We ran PBE+D3(BJ) on HfS2 (hafnium sulfide) [#164] (constrained to the HfSe2 lattice) and found that its lowest optical phonon at the zone centre (negative if imaginary) is 137.6 cm⁻¹.